Calculated properties

With DFT-HSE06, we obtain for Ba3NP (P63/mmc) an atomic volume of 30 Å³ per atom.